First-principles data

With r2SCAN, we obtain for an yttrium-on-scandium substitution (next to 2 Hf and 10 Sc) in Sc<sub>7</sub>Hf<sub>2</sub> (P-31m, no. 162) (4.76% Y doping) a lattice constant a of 5.620 Å, a lattice constant c of 8.041 Å, a mean distance from the doped site to its 12 nearest neighbours of 3.308 Å and a change in volume per atom of 1.079 %.
Calculations on Cd substituting for Au in BaAu2Sn (R-3m) (1 in 16) with PBEsol yield a substitution energy of 0.4 eV.
With PBEsol, we obtain for Cu<sub>4</sub>Ge<sub>2</sub>Te<sub>3</sub>Se<sub>3</sub> (P1, no. 1) a reflectance at 589 nm of 38.03 %, a refractive index at 589 nm of 3.397, an extinction coefficient at 589 nm of 1.611, a refractive index at 193 nm of 1.855 and an extinction coefficient at 193 nm of 2.222.
Calculations on Li3Nb2VCo3Al3 (Cc) with CAM-B3LYP yield a volume of 13 Å³/atom.